First-principles data

HSE06 run on cubic Dy2O3, C_i defect finished: minimum C–O interatomic distance in charge state +4 = 1.28 Å, minimum C–O interatomic distance in charge state +2 = 1.31 Å, minimum C–O interatomic distance in charge state +1 = 1.41 Å, minimum C–O interatomic distance in charge state -1 = 1.38 Å, minimum C–O interatomic distance in charge state -2 = 1.51 Å
HSE06 run on cubic Y2O3, C_O defect finished: minimum C–O interatomic distance in charge state +4 = 1.30 Å, C dopant offset from the lattice site at q = +4 = 2.22 Å, minimum C–O interatomic distance in charge state +2 = 1.34 Å, C dopant offset from the lattice site at q = +2 = 1.22 Å, minimum C–Y interatomic distance in charge state 0 = 2.33 Å, C dopant offset from the lattice site at q = 0 = 0.16 Å
r2SCAN run on ferroelectric orthorhombic ZrO2, C_i defect finished: minimum C–O interatomic distance in charge state +4 = 1.29 Å, minimum C–O interatomic distance in charge state +2 = 1.30 Å, minimum C–O interatomic distance in charge state 0 = 1.30 Å, minimum C–O interatomic distance in charge state -1 = 1.37 Å, minimum C–O interatomic distance in charge state -2 = 1.40 Å
DD-RSH-CAM run on rutile SnO2 in P42/mnm, C_O defect (remark: this charge state isn't settled) finished: minimum C–O interatomic distance in charge state +6 = 1.25 Å, C dopant offset from the lattice site at q = +6 = 1.94 Å, minimum C–O interatomic distance in charge state +4 = 1.27 Å, C dopant offset from the lattice site at q = +4 = 3.02 Å, minimum C–O interatomic distance in charge state +3 = 1.26 Å, C dopant offset from the lattice site at q = +3 = 3.06 Å